Calculated properties

According to PET-OMAD-S (machine-learned potential), Ir3Pt (space group Cmmm) (+2.4% uniaxial strain along [100], other dimensions held) has an energy relative to the unstrained cell of 12.87 meV/atom and a uniaxial stress, positive in tension of 11.60 GPa.

At the r²SCAN level, Pb2ZrTiO6 (space group P4/mmm) (started as Cmmm) shows an energy relative to the P4/mmm structure of 0.00 meV/atom.

According to GGA-PBE, PtCo3Si4 (space group R3, No. 146) (at 4 GPa) has a volume of 12 Å³ per atom.

At the GGA-PBEsol level, CrTa2CN2 (space group Imm2) shows a volume of 10 Å³ per atom.